Computed values

PbTa7O9 (space group P4/mmm) was studied in MACE-MPA-0 (machine-learned potential), where its mean atomic volume equals 13 Å³/atom.

Within DFT (PBEsol), AgCu2Sn4 (space group R-3m) is found to have a mean atomic volume of 21 Å³/atom.

Within DFT (r2SCAN), HfTa2Ge2 (space group P4/mbm) is found to have a mean atomic volume of 17 Å³/atom.

Within rev-vdW-DF2, In5SbS9 (space group P31m) is found to have a mean atomic volume of 23 Å³/atom.

Within PBEsol+D3(BJ), SiH4 (space group C2/c) (at 8 GPa) is found to have a mean atomic volume of 7 Å³/atom.

Within DFT (PBEsol), FeCo2Al3 (space group I4/mmm) (ordered, space group I4/mmm, 56% unlike pairs) is found to have a mean atomic volume of 11 Å³/atom.

MoCrSb4 (space group Cm) (-1.2% biaxial strain in the (001) plane) was studied in DFT (r2SCAN), where its mean atomic volume equals 22 Å³/atom.

GaBr2 (space group Cm) was studied in BEEF-vdW, where its mean atomic volume equals 38 Å³/atom.

ZrTiVN3 (space group P3m1) ((0001) in-plane biaxial strain of +2.4%) was studied in DFT (r2SCAN), where its mean atomic volume equals 10 Å³/atom.

Within AM05, PtCoO2 delafossite is found to have a mean atomic volume of 10 Å³/atom.

InAlBP3 (space group Imm2) was studied in DFT (PBEsol), where its mean atomic volume equals 19 Å³/atom.

Mg2La2Sb2N (space group I4/mmm) was studied in DFT (PBEsol), where its mean atomic volume equals 23 Å³/atom.